Calculated properties

NiHgF6 (R-3m)
functional: r2SCAN+U
calculated least direct gap: 2.49 eV

La4BiO9S3H (Pc)
functional: HSE06
calculated least direct gap: 2.05 eV

AlSi2O6H (P-1)
functional: HSE06
calculated least direct gap: 7.75 eV

Ca6SiN2Se (Imm2)
functional: HSE06
calculated least direct gap: 1.06 eV
density: 2.88 g/cm³
energy above competing phases: -6 meV/atom

SrGeSeS (P21)
functional: HSE06
calculated least direct gap: 2.31 eV

MnCl3 (R-3c)
functional: HSE06
calculated least direct gap: 0.37 eV

Li3SnSb3Te7 (R3)
functional: HSE06
calculated least direct gap: 0.85 eV

AlGeF5 (P2_1)
functional: HSE06
calculated least direct gap: 6.31 eV

KBrO3 (R3m)
functional: r2SCAN
calculated least direct gap: 4.20 eV

MgCs2H4 (I4/mmm)
functional: r2SCAN+rVV10
calculated least direct gap: 3.68 eV

TiMgK2O4 (P2/m)
functional: HSE06
calculated least direct gap: 4.11 eV
density: 3.57 g/cm³
energy above competing phases: 159 meV/atom

Tl3NaF4 (R-3m)
functional: PBE
calculated least direct gap: 2.42 eV

Lu2CaPo4 (Imma)
functional: HSE06
calculated least direct gap: 1.01 eV

AlLiH4 (I-4)
functional: HSE06
calculated least direct gap: 6.97 eV

Ge3Cl4F4 (C2)
functional: HSE06
calculated least direct gap: 3.74 eV

Li3ThC3N9 (R-3m)
functional: HSE06
calculated least direct gap: 4.94 eV